Within hybrid DFT (HSE06), an In-site vacancy complexed with a substitutional F impurity at the O site in c-In2O3 (charge -1, spin 1/2, on the In site with 6 O at a mean 2.19 Å, about C1 symmetry, nucleus: O with 3 In at 2.17 to 2.28 Å, with the most spin) (remark: this charge is never the stable one) is found to have a p-orbital spin population in the atom's PAW sphere of 0.718 electrons.